HfSSe(Se-Hf-S)/ZrS2 in AbC CbA stacking, HfSSe on top and its atoms listed from the bottom (stacking sequence read from the bottom up, capital letters denote anions, lattice-matched by strain) was studied in optB86b-vdW (remark: not checked against measurements), where its electrostatic potential difference (vacuum above minus vacuum below) equals 101.5 mV.

The band of the O-H stretch of OH bonded to three La (2 modes per cell) at the reacting site before the step O-H* + SiMe3(NMe2) → O-SiMe3* + HNMe2 on hydroxyl-covered (0001) facet of hexagonal-phase La2O3 (10.0 OH/nm²) (A_cell = 1.2 nm²) was studied in DFT-PBEsol (remark: such values missed their lab check in r2SCAN+rVV10; one of several forms of this termination), where its intensity-weighted centroid of the harmonic frequencies equals 3714 cm-1.

a Ga vacancy with added 3 H near the interface of SiO2 on the polar faces of GaN (distance from interface 1 3.3 Å, within GaN, (0001) Ga-face in contact with SiO2) was studied in HISS (remark: one site in one model; the defect moves or rebonds away from this site; not checked against measurements), where its E_bind (positive = bound) referenced to 3 H atoms in vacuum, E_F = E_V of GaN equals 11.86 eV.

the gas-phase ligand exchange W(CH3)6 + Zn(C2H5)2 → W(C2H5)(CH3)5 + Zn(C2H5)(CH3) was studied in transition-state theory with Eckart tunneling on PW6B95-D3(BJ)//ωB97X-D3(BJ) (remark: not checked against measurements; overstated, as the saddle lies below the reactants), where its log₁₀ of the rate coefficient in cm³ molecule⁻¹ s⁻¹ at 100 °C in the high-pressure limit equals -18.2, its log₁₀ of the rate coefficient in cm³ molecule⁻¹ s⁻¹ at 200 °C in the high-pressure limit equals -18.1, its log₁₀ of the rate coefficient in cm³ molecule⁻¹ s⁻¹ at 300 °C in the high-pressure limit equals -17.9 and its log₁₀ of the rate coefficient in cm³ molecule⁻¹ s⁻¹ at 400 °C in the high-pressure limit equals -17.8.

an arsenic dangling bond with three Ga neighbours plus an added F atom, near the interface of a HfO2 on GaAs(110) stack (lower GaAs (110) face against HfO2, interface 2, 1.1 Å into GaAs) was studied in hybrid DFT (HSE06) (remark: one site in one model; the site was built around H, so may be tight; a lower structure may be missing; the passivant doesn't stay bonded at the defect; the defect moves or rebonds away from this site; its depth differs with its charge; not checked against measurements), where its E_b(F) at constant q = -1 (vs. free F atom, E_b > 0 means bound) equals 4.68 eV, its binding energy relative to an isolated F atom (positive if bound) with the Fermi level at the valence band maximum of GaAs equals 4.56 eV, its binding energy with respect to free atomic fluorine for a mid-gap Fermi level in GaAs (positive means favourable) equals 4.98 eV and its fluorine binding energy referenced to the isolated atom in the n-type limit (Fermi energy at the CBM of GaAs, positive if favorable) equals 5.60 eV.

CF2 adsorbed on fluorinated rutile GeO2(110), with 5.6 terminal F and 5.6 bridging F per nm² (coverage 0.93 per nm², intact) was studied in HSE06-D3//r2SCAN+rVV10 (remark: not checked against measurements; depends on the slab's thickness; at best metastable, as a reacted form is lower in r2SCAN+rVV10), where its energy of adsorption, negative when adsorption is favorable equals -0.21 eV.

Within optB88-vdW//rev-vdW-DF2, CO2 adsorbed on Ir(211) precovered with 7.3 CO per nm² (1.09 nm² cell) (remark: the same calculation in rev-vdW-DF2 missed its lab check on clean surfaces; the layer rearranges into a lower form than its reference) is found to have an E_ad (negative = bound) of -0.33 eV and a ΔE_ads relative to the clean surface (positive = weaker adsorption) of 0.28 eV.

Mg segregant at the Al-terminated Ir(111)/α-Al2O3(0001) coincidence interface (1 solute per 0.77 nm², 3:1 surface unit cell match, twist angle 30°, Al2O3 strain -1.1% and -1.1%) was studied in DFT (r2SCAN) (remark: not checked against measurements; an idealized interface, with no sites tried inside the Al2O3; the cell's two interfaces act on each other across the thin layer), where its free-surface segregation energy of a solute from a substitutional site in bulk Ir to the Ir fracture surface (negative if bound) equals -0.72 eV.